Calculations on substitutional B on the Si site neighboring a N vacancy in β-N4Si3 (on the N site with 3 Si neighbours at a mean 1.73 Å, net spin 1 μB at charge -1 and 0 μB at charge -2) with DD-r2SCAN (remark: one charge is never the lowest (negative U); the pair isn't bound at some charges; such values missed their lab check) yield a vertical optical ionization energy, electron to the conduction band, initial charge state -2 of 3.85 eV and a vertical emission energy for radiative hole capture at charge state -2 of 3.10 eV.
With HSE06 on r2SCAN geometries, we obtain for the nearest metal to an H on metal at an O vacancy holding one H (charge -1; with two electrons trapped on metals) in amorphous In-Ga oxide (In:Ga = 2:1) (remark: such values missed their lab check; a learned potential made the glass; most sites may ionize in a larger cell; some sites aren't minima in HSE06; some sites include a lasting rearrangement of the glass; most sites are probably less stable than at charge +1) a gallium-71 quadrupolar coupling magnitude C_Q averaged across 15 sites where the atom is gallium of 16.1 MHz, a smallest absolute ⁷¹Ga NQCC (C_Q) across 15 sites where that atom is Ga of 8.0 MHz, a largest magnitude of the ⁷¹Ga quadrupole coupling constant C_Q over 15 sites where the metal is Ga of 35.5 MHz, a standard deviation (1σ) of the magnitude of the ⁷¹Ga quadrupolar coupling constant C_Q over 15 sites where that atom is Ga of 9.2 MHz, a mean absolute quadrupolar coupling constant C_Q (e²qQ/h) of ⁷¹Ga over the 5 sites with 3 O and 1 H neighbours of 18.2 MHz and a mean absolute quadrupolar coupling constant C_Q (e²qQ/h) of ⁷¹Ga over the 8 sites with 4 O and 1 H neighbours of 16.6 MHz.
With HSE06 (partly with r2SCAN force constants) + T-matrix and Boltzmann transport, we obtain for substitutional La on the Ga site in wurtzite GaN (charge +1, 1 unpaired electron, no free-carrier scattering, 1e20 defects/cm³, averaged over directions) (remark: the same calculation in r2SCAN missed its lab check on dopants that give free carriers; the defect's scattering is probably a little low; leaves out scattering by the defect's spin or reorientation; rough, as its electronic state depends on the k-points) a lattice thermal conductivity at 300 K with defect scattering from force-constant changes only of 84.7 W/(m K).
With r2SCAN+rVV10, we obtain for the Ta(111)/w-Al0.86B0.14N(0001)/Ta(111) capacitor in short circuit (8 cation planes thick, ordered alloy with zigzag chains of the rarer cation, bcc Ta strained to fit the film, single domain, at the interface that the polarization points away from) (remark: not checked against measurements; an electrode reconstructed; an interface reacted) a N_contacts/A for N(film)–Ta(electrode) of 19.7 per nm², a closest N(film)···Ta(electrode) contact of 2.05 Å, a mean separation of film N and electrode Ta atoms in contact across the interface of 2.32 Å, a N_contacts/A for B(film)–Ta(electrode) of 1.8 per nm², a closest B(film)···Ta(electrode) contact of 2.53 Å and a mean separation of film B and electrode Ta atoms in contact across the interface of 2.53 Å.
With r2SCAN+rVV10, we obtain for trisilylamine adsorbed on α-cristobalite SiO2(101) with 4.9 Si-CH3 per nm² (coverage 0.61 per nm², intact) a substrate deformation energy E_def,sub of 0.02 eV, a deformation energy of the adsorbate of 0.01 eV, an interaction energy between the deformed adsorbate and the deformed surface of -0.37 eV and a dispersion component of the adsorption energy from the nonlocal correlation functional of -0.28 eV.
With B3LYP-D4/C-PCM, we obtain for the fourth transition state in the aqueous cleavage of the Si-N bond of Si(OSiH3)(NH2)2-NHSiH3 (a cluster model of silicon oxynitride) by H3PO4 with H3O⁺ (3 further explicit waters, etchant at 1 mol/L, its parts already together, associative path; at this point: Si-O breaks) a Si–N distance to the leaving group of 1.715 Å and an absolute value of the imaginary frequency of 47 cm-1.
Calculations on the reaction Si-O + H2S → Si-SH + H-O of one molecule with one Si-O bond in amorphous silicon oxycarbide with 9% C and no H (modelled as Si42C10O64) (at one 1.67 Å bond picked as typical, with the attacked Si bonded to 3 O and 1 C, and the leaving O to 2 Si at an angle of 131° to the bond, at the transition state) with r2SCAN+rVV10 (remark: the glass is a bond-switching model; other bonds change too; the highest of 2 saddles) yield a Bader charge on the attacked Si atom of 2.99 e, a leaving O Bader charge of -1.52 e, a q_Bader(S of the molecule) of -0.55 e and a Bader charge on the transferred H atom of 0.68 e.
With LAK on r2SCAN geometries, we obtain for the O atom (of those within 4 Å) whose 1s level changes most at an O vacancy (charge +2) in non-crystalline In–Ga–Zn oxide with [In]:[Ga]:[Zn] = 4:1:1 (remark: such values missed their lab check; a learned potential made the glass; some sites include a lasting rearrangement of the glass) a ¹⁷O quadrupole coupling constant magnitude C_Q averaged over the 5 sites where the ¹⁷O bonds to 3 In of 4.77 MHz, a ¹⁷O quadrupole coupling constant magnitude C_Q averaged over the 6 sites where the ¹⁷O bonds to 4 In of 2.01 MHz and a mean magnitude of the nuclear quadrupole coupling constant C_Q of ¹⁷O over the 4 sites bonded to 1 In, 1 Ga and 1 Zn of 4.55 MHz.
Calculations on interstitial H in amorphous In-Sn oxide (In:Sn = 9:1) (153-atom sample no. 1, Fermi level at the conduction band minimum, against ½H2) with HISS (remark: a learned potential made the glass; not checked against measurements) yield a lowest defect formation energy over all sites, charge state +1 of -1.58 eV and a lowest formation energy over sites at charge -1, considering only hydride configurations at -1 of 1.11 eV.
With PBEsol, we obtain for random substitution of titanium by chromium in Si2Ti (Fddd) (2.9 per 100 lattice sites, or 9% of the Ti sites) a typical Cr–Cr NN distance of 4.41 Å, a typical nearest-neighbor distance from Cr to Ti of 3.16 Å, a typical nearest-neighbor distance from Cr to Si of 2.47 Å, a typical Ti–Ti NN distance of 3.15 Å, a typical nearest-neighbor distance from Ti to Si of 2.52 Å and a typical Si–Si NN distance of 2.50 Å.
Calculations on the aqueous oxidation of the Si-H bond of Si(SiH3)2F-H (a cluster model of silicon) by H2O2 with HCl (3 further explicit waters, etchant at 1 mol/L, its parts already together, multistep oxidation) with ωB97M-V/C-PCM//B3LYP-D4 (remark: this method missed its lab check; the change with temperature is unreliable) yield a log10 k (Eyring, per bond, k in s⁻¹, 80 °C, 1 M preassociated etchant) of -6.8.
Calculations on random substitution of aluminum by magnesium in AlNi (Pm-3m) (25.0 per 100 lattice sites, or 50% of the Al sites, atoms at rest, averaged over directions) with r2SCAN + Kubo-Greenwood on PBEsol geometries yield a ρ_0 of 9.8 micro-ohm cm and a ρ_res/c (c = defect concentration) of 0.39 μΩ cm per % of sites.
Calculations on substitutional P neighboring substitutional Si in Ge-I (at the measured lattice, charge +1, C3v symmetry, local vibrational mode: the 3rd highest of 3, 2-fold degenerate) with HSE06 yield a harmonic vibrational frequency (64-site supercell, single k-point) of 338 cm-1.
Calculations on the reaction CpH* → cyclo[CCH2CHCHCH]* + H* on Hf/N-terminated HfN(100) with RPBE//rev-vdW-DF2 (remark: not checked against measurements) yield a reaction energy with each species adsorbed separately of 0.65 eV.
Calculations on an unsupported (10-10) film with a thickness of 0.42 nm, made of Al3Ni2 (P-3m1) (4 atomic layers, both faces Al-terminated, 300 K, current along [0001]) with r²SCAN (remark: not checked against measurements; very sensitive to the Fermi level) yield a width-normalised Sharvin conductance G_Sh/W of 0.730 G₀/nm, a Sharvin conductance per unit cross section G_Sh/A of 0.136 ×10¹⁵ S/m², a ballistic conductance per unit area relative to bulk of 0.318 and a conductivity relative to bulk at the same constant relaxation time of 0.184.
Calculations on interstitial In atom in the vicinity of the a-HfO2/a-InGaZn4O7 interface (0.4 Å into the amorphous HfO2 from interface 1, bonded to 4 O at charge +3, bonded to 3 O at charge +1) with HISS (remark: one site in one model; shallow levels aren't counted; includes a wider rearrangement of the stack; its depth differs with its charge) yield a stable charge state q for any E_F in the a-InGaZn4O7 gap of 3 e.